* silicon, tin–zinc complex (Sn(Si)–Zn(Si)), net charge 0 e: r2SCAN (remark: such values missed their lab check; one k-point can split like atoms by about 0.3 eV; the frozen core may make Si's shifts 10 to 20% too large) Si 2p binding energy shift relative to defect-free bulk in the initial-state approximation (single atom 4.7 Å from the defect centre) -0.08 eV, initial-state Si 2p core-level binding-energy shift relative to the perfect crystal, averaged over 2 atoms 5.0 Å from the defect center 0.18 eV, Si 2p binding energy shift relative to defect-free bulk in the initial-state approximation (single atom 5.1 Å from the defect centre) 0.12 eV